Computed values

With r²SCAN+D3(BJ), we obtain for a free-standing 2D crystal of matlockite-type bismuth(III) oxybromide (2 layers) a cleavage energy of 0.3 J m⁻². Calculations on orthorhombic NbWMo (010) [Fmm2] (6.7 Å film) with PBE yield an electron work function of 4.9 eV. With PBE, we obtain for a free-standing 2D crystal of CdI2-type platinum(IV) selenide (2 layers) a computed smallest valence-to-conduction band gap at the same k-point of 0.843 eV. Calculations on a neutral native Cd interstitial in tetragonal CdZn3O4 [P-4m2] (32-atom cell) with PBE yield a greatest distance moved by any host atom of 2.290 Å.